Computed values

According to RPBE//rev-vdW-DF2, the reaction MoO2(acac)2* → MoO2(CH3C(O)CHC(CH2)O)(acac)* + H* on Mo(321) precovered with 5.4 CO per nm² (1.67 nm² cell, acac: acetylacetonate) (remark: the surface itself rearranges; the layer rearranges into a higher form than its reference, and a lower one may exist) has an activation barrier relative to the adsorbed reactant of 1.09 eV and an ETS relative to the gas-phase reactant of -0.09 eV.
According to RPBE//rev-vdW-DF2, the H-elimination step cyclo[CCH2CH2CHCHCH2CH2CH]* → cyclo[CCH2CH2CHCHCH2CHCH]* + H* on an Rh(100) slab has an activation barrier relative to the adsorbed reactant of 0.19 eV.
At the optB88-vdW//rev-vdW-DF2 level, the reaction Ir(CF3C(O)CC(CF3)O)(CO)2* → Ir(CO)2* + CF3C(O)CC(CF3)O* on Ir(100) (remark: the same calculation in rev-vdW-DF2 missed its lab check) shows an activation barrier relative to the adsorbed reactant of 0.17 eV.
According to rev-vdW-DF2, the reaction Ru(cymene)(chd)* → Ru(cymene)* + chd* on Ru(10-15) precovered with 5.9 CO per nm² (1.69 nm² cell, chd: 1,3-cyclohexadiene, cymene: p-cymene) (remark: this method missed its lab check on clean surfaces' barriers; an adsorbate's ring lies on the surface, and has nearly left its metal) has an activation barrier relative to the adsorbed reactant of 0.50 eV.